Calculations on interstitial O near the interface of amorphous Al2O3 on β-Ga2O3(-201) (4.2 Å into the β-Ga2O3 from interface 1, bonded to 2 O at charge +2, bonded to 3 Ga at charge -2) with HSE (remark: one site in one model; its depth differs with its charge; this method missed its lab check) yield a Fermi level above the amorphous Al2O3 VBM at which charge states +1 and 0 have equal formation energy of 0.74 eV and a (+1/0) charge transition level below the CBM of amorphous Al2O3 of 4.69 eV. With PBEsol ΔSCF on r2SCAN+rVV10 geometries, we obtain for a Cl atom (in Cl3Ti; bonded to Ti; accepting 2 H bonds from N; one of 2 alike) of the adsorbed product of the step N-H* + TiCl4 → N-TiCl3* + HCl on (10-10) surface of AlN with one NH2 group bound to each outermost aluminum atom and one hydrogen atom to each outermost nitrogen atom (coverage 1.08 per nm²) (remark: not checked against measurements; the product may have lower forms) a Cl 2p3/2 binding energy minus that of Cl bonded to Ti in gaseous TiCl4 of -3.89 eV. Calculations on adsorbed layer of B atoms on Ir(100) (1.19 nm² cell) with optB88-vdW//rev-vdW-DF2 yield an E_f per adsorbate at 0.8 nm⁻² (average, referenced to BH3(g) and H2(g)) of -2.25 eV, an E_f per adsorbate at 2.5 nm⁻² (average, referenced to BH3(g) and H2(g)) of -2.24 eV, an E_f per adsorbate at 5.0 nm⁻² (average, referenced to BH3(g) and H2(g)) of -2.23 eV and an E_f per adsorbate at 7.6 nm⁻² (average, referenced to BH3(g) and H2(g)) of -2.11 eV. With rev-vdW-DF2, we obtain for supported Mo_6 cluster on bare β-phase Si3N4(0001) (lowest form found, unreacted with the surface) (remark: the same calculation in r2SCAN+rVV10 missed its lab check; an atom lies within the surface; the intact adatom is only metastable; a cluster reacted with the surface in this method; the surface is metastable, as it has a lower form; the flat form isn't level) an island binding energy per atom with respect to well-separated adatoms (> 0 if bound) of -0.03 eV and a detachment energy of one atom to an isolated adatom of -0.04 eV. With LAK on r2SCAN geometries, we obtain for an In atom (bonded to 5 O and 1 H; to 6 O without the defect; 1.93 Å from the defect) at an O vacancy holding one H (charge +1; as H on metal; the missing O was bonded to 2 In and 2 Zn; nearest metals Zn at 1.7 Å, In at 2.0 Å, In at 2.6 Å, Zn at 2.8 Å and Zn at 3.0 Å) in amorphous phase of In-Ga-Zn-O with 5:1:6 cation stoichiometry (remark: such values missed their lab check, which had only other elements; a learned potential made the glass) a QCC C_Q for In-115 of -185 MHz. With rev-vdW-DF2, we obtain for the band of the Hf-O stretch of O bonded to Hf and Mo (mixed with the Mo-Cl stretch of Cl bonded to Mo; one mode per cell) at the reacting site after the step MoCl5 → MoCl4* + Cl* on bare monoclinic HfO2(-111) (1.3 nm² cell) (remark: not checked against measurements; the product may have lower forms) an infrared band strength per cell for out-of-plane polarisation of 3.0 km/mol. Calculations on CH3CH(CH3)OH* on cod-precovered Ru(0001) (1.3 cod/nm²) (1.59 nm² cell, cod: 1,5-cyclooctadiene) with optB88-vdW//rev-vdW-DF2 (remark: the same calculation in rev-vdW-DF2 missed its lab check on clean surfaces; the clean surface's cell may differ in width) yield an adsorption energy relative to that on the clean surface (positive = destabilized) of 0.16 eV. Calculations on the phosphorus–magnesium complex (P_C–Mg_Si) in 4H-SiC (in its lowest form at each charge) with HSE (remark: not checked against measurements) yield a ΔE_f (q = -1, E_F = E_VBM) at a hydrostatic volume change ΔV/V_0 = -1.5% of 395 meV, a ΔE_f (q = -1, E_F = E_VBM) at a hydrostatic volume change ΔV/V_0 = +1.5% of -388 meV, an E_form(ε_biax = -2%) − E_form(ε_biax = 0), (001) plane, q = -1, E_F = E_V of 1041 meV, an E_form(ε_biax = +2%) − E_form(ε_biax = 0), (001) plane, q = -1, E_F = E_V of -1187 meV, a change in defect formation energy at -1% strain under uniaxial stress along [100] for charge state -1, most favorable orientation, Fermi level at the VBM of 149 meV and a change in defect formation energy at +1% strain under uniaxial stress along [100] for charge state -1, most favorable orientation, Fermi level at the VBM of -258 meV. Calculations on the band of the symmetric Al-C stretch of CH3 bonded to Al (the lower in wavenumber of 2 such; one mode per cell) at the reacting site after the step O-SiMe3* + Al2Me6 → O-Al2Me5* + SiMe4 (earlier: SiMe3(NMe2) binds at O-H and loses NMe2 as HNMe2) on hydroxylated (101) face of α-cristobalite SiO2 with 4.9 OH nm⁻² present as single silanols (1.6 nm² cell) with GGA-PBEsol (remark: not checked against measurements; the product may have lower forms; less sure, as it couples to atoms that were held) yield an infrared band strength per cell for out-of-plane polarisation of 1.3 km/mol. With r²SCAN, we obtain for the manganese–boron complex (Mn_Ga–B_Ga) in hexagonal GaN (charge 0, C1 symmetry, local vibrational mode: the 7th highest of 9, in a phonon gap) a fraction of the mode's kinetic energy on one N atom 1.62 Å from the defect B atom of 0.06 and a kinetic energy fraction of the mode localized on a Mn atom near the defect of 0.04. With TASK, we obtain for substitutional zinc (Zn_Al) near the interface in an amorphous Al2O3-on-InGa3Zn2O8 stack, both layers amorphous (2.0 Å into the amorphous Al2O3 from interface 2, at a site bonded to 4 O) (remark: one site in one model; a metastable level in HSE06; the same calculation in HSE06 missed its lab check) a Fermi level above the amorphous InGa3Zn2O8 VBM at which charge states 0 and -1 have equal formation energy of 0.53 eV. Calculations on SiH3(NMe2) adsorbed on bare Si(111), with adatoms and rest atoms (2×2) (coverage 0.65 per nm², intact) with r2SCAN+rVV10 (remark: at best metastable, as a reacted form is lower in r2SCAN+rVV10) yield a shortest bond from adsorbate N to surface Si of 1.97 Å, a largest-magnitude change in Si-N bond length on adsorption (signed) of 0.105 Å, a largest-magnitude change in C-N bond length on adsorption (signed) of 0.042 Å and a largest-magnitude change in Si-H bond length on adsorption (signed) of -0.012 Å. With r2SCAN+rVV10, we obtain for the reaction CH3* + H* → CH4(g) (recombinative desorption) at two top atoms that face each other across a trough (Ge-CH3 and Ge-H) on hydrogen-passivated silicon (110) surface outside the reaction site (1.25 nm² cell) a ZPE correction to E_a (initial state of the path as reference) of -0.11 eV. Calculations on an O atom (neighbours Ga at 1.93 Å (which has 4 O), In at 2.10 Å (3 O), In at 2.10 Å (5 O), Zn at 2.30 Å (5 O); 3.19 Å from the defect) at an O vacancy holding one H (charge 0; as H on metal; the missing O was bonded to 3 In and 1 Zn; nearest metals In at 1.9 Å, In at 2.4 Å, Zn at 2.5 Å, In at 2.6 Å and Zn at 3.6 Å) in amorphous phase of In-Ga-Zn-O with 4:2:3 cation stoichiometry with r²SCAN (remark: a learned potential made the glass; it may ionize in a larger cell; this form is never the stable one in HSE06) yield a s-orbital spin population in the atom's PAW sphere of 0.007 electrons and a p-electron spin moment of the atom within its PAW sphere of 0.049 electrons. With ωB97M-V/SMD//B3LYP-D4, we obtain for the Si(OH)3-NHSiH3 + H2O reaction in aqueous solution (Si–N cleavage, silicon nitride cluster model) (1 further explicit water, in pure water, associative path) (remark: this method missed its lab check; in ωB97M-V/SMD it lies below a neighboring minimum, so is no barrier from that side) a Gibbs free energy change ΔG on going from the separated reactants to the second TS (Si–N scission) at 25 °C of 25.1 kJ mol⁻¹. Calculations on a free-standing 0.65 nm thick (11-20) film of MoP [P-6m2] (4 atomic layers, with 5.6 F atoms/nm² adsorbed in an ordered layer on the top face) with PBEsol + non-self-consistent spin-orbit coupling on rescaled r2SCAN geometries yield a DOS(E_F) normalised by the number of atoms in the conductor of 0.688 states/(eV atom).